DFT results

[DFT (PBEsol)] AgSbSe in Pmn21: longitudinal wave speed c_L in a polycrystal = 3.393 km/s, transverse elastic wave velocity in the polycrystal = 1.271 km/s, Debye temperature derived from elastic moduli = 148.4 K
[r²SCAN+D3(BJ)] InSe in C2/m (remark: doubtful: it relaxed to a cell whose proportions differ from the given one's by over 8%): lowest zone-centre optic mode frequency (negative when imaginary) = 62.02 cm-1
[RS-DDH] RbZnSbI6 in P312: theoretical lowest direct band-gap energy E_dir = 3.652 eV
[hybrid DFT (HSE06)] La4SnSe2S in I4/mmm: electronic DOS in a window of about ±0.4 eV centered on the Fermi energy = 0.350 states/eV per atom, G_H = 37.83 GPa, polycrystalline Young's modulus (Hill) = 95.48 GPa, second-order elastic constant C11 = 159.8 GPa, second-order elastic constant C12 = 17.76 GPa, second-order elastic constant C13 = 18.93 GPa